Calculated properties

Task: estimate the r2SCAN meta-GGA result for Lu<sub>3</sub>SbO<sub>7</sub> in Cmcm, no. 63.
Answer: density ρ 9.01 g/cm^3, decomposition energy (negative if stable) -31 meV per atom and cohesive energy (E<sub>coh</sub>) 6.38 eV/atom

Q: What does r2SCAN meta-GGA give for scheelite-type europium(II) molybdate?
A: The density ρ is 6.22 g/cm^3, the decomposition energy (negative if stable) is -117 meV per atom and the cohesive energy (E<sub>coh</sub>) is 5.97 eV/atom.

Q: What does r2SCAN meta-GGA give for Rh<sub>2</sub>SnAs in Pmn2<sub>1</sub>, no. 31?
A: The density ρ is 9.80 g/cm^3, the decomposition energy (negative if stable) is 48 meV per atom, the cohesive energy (E<sub>coh</sub>) is 4.78 eV/atom and the density of states at the Fermi level is 0.19 per eV per atom.

Task: estimate the r2SCAN meta-GGA result for Ti<sub>3</sub>MoB<sub>4</sub> in Pm, no. 6.
Answer: density ρ 5.63 g/cm^3, decomposition energy (negative if stable) -2 meV per atom, cohesive energy (E<sub>coh</sub>) 6.42 eV/atom and density of states at the Fermi level 0.40 per eV per atom

Q: What does r2SCAN meta-GGA give for Co<sub>3</sub>Ga<sub>2</sub>Ge in Cmmm, no. 65 (spin polarization neglected)?
A: The density ρ is 9.27 g/cm^3, the cohesive energy (E<sub>coh</sub>) is 4.00 eV/atom and the density of states at the Fermi level is 0.85 per eV per atom.

Task: estimate the revTPSS result for Hf<sub>5</sub>Ge<sub>4</sub> in Pnma, no. 62.
Answer: density ρ 12.01 g/cm^3 and density of states at the Fermi level 0.41 per eV per atom

Q: What does r2SCAN meta-GGA give for Ir4Cu2B3 in Amm2?
A: The density ρ is 15.23 g/cm^3, the decomposition energy (negative if stable) is 1 meV per atom, the cohesive energy (E<sub>coh</sub>) is 6.30 eV/atom and the density of states at the Fermi level is 0.28 per eV per atom.

Q: What does r2SCAN meta-GGA give for CuBe2InS4 in I-42m?
A: The density ρ is 3.83 g/cm^3, the decomposition energy (negative if stable) is 53 meV per atom and the cohesive energy (E<sub>coh</sub>) is 4.09 eV/atom.

Task: estimate the r2SCAN meta-GGA result for Nb<sub>5</sub>Al<sub>3</sub>C in P6<sub>3</sub>/mcm, no. 193.
Answer: density ρ 6.55 g/cm^3, decomposition energy (negative if stable) 42 meV per atom, cohesive energy (E<sub>coh</sub>) 6.06 eV/atom and density of states at the Fermi level 0.35 per eV per atom

Task: estimate the r2SCAN meta-GGA result for Sr<sub>7</sub>MgTa<sub>32</sub>O<sub>88</sub> in P312, no. 149.
Answer: density ρ 7.80 g/cm^3, decomposition energy (negative if stable) 7 meV per atom and cohesive energy (E<sub>coh</sub>) 7.26 eV/atom

As measured, SiO2 (amorphous, fused quartz) has a density of 2200 kg/m³ (298 K). As measured, SiO2 (α-quartz, P3121) has a cohesive energy of 1857 kJ/mol (298 K, atomisation enthalpy at 25 °C).
Q: What does r2SCAN meta-GGA give for siliceous ferrierite (silica) in Immm, no. 71?
A: The density ρ is 1.77 g/cm^3, the decomposition energy (negative if stable) is 19 meV per atom and the cohesive energy (E<sub>coh</sub>) is 6.45 eV/atom.

Task: estimate the r2SCAN+rVV10 result for ZrCu<sub>6</sub>Si<sub>2</sub> in P4/mmm, no. 123.
Answer: density ρ 7.55 g/cm^3, decomposition energy (negative if stable) 46 meV per atom, cohesive energy (E<sub>coh</sub>) 4.75 eV/atom and density of states at the Fermi level 0.34 per eV per atom

In the lab, CuMnO2 (C2/m) shows a density of 5380 kg/m³ (crednerite).
Q: What does r2SCAN+U give for crednerite (CuMnO<sub>2</sub>)?
A: The density ρ is 5.40 g/cm^3 and the decomposition energy (negative if stable) is -17 meV per atom.

Task: estimate the r2SCAN meta-GGA result for NiAs-type TiAs in P63/mmc.
Answer: density ρ 5.78 g/cm^3, decomposition energy (negative if stable) 7 meV per atom, cohesive energy (E<sub>coh</sub>) 4.83 eV/atom and density of states at the Fermi level 0.80 per eV per atom

Q: What does r2SCAN meta-GGA give for Rh2ZnGa in P4/mmm?
A: The density ρ is 10.60 g/cm^3, the decomposition energy (negative if stable) is 13 meV per atom, the cohesive energy (E<sub>coh</sub>) is 4.46 eV/atom and the density of states at the Fermi level is 0.27 per eV per atom.

Task: estimate the r2SCAN meta-GGA result for VMoC in P3m1, no. 156.
Answer: density ρ 7.53 g/cm^3, decomposition energy (negative if stable) 69 meV per atom and density of states at the Fermi level 0.48 per eV per atom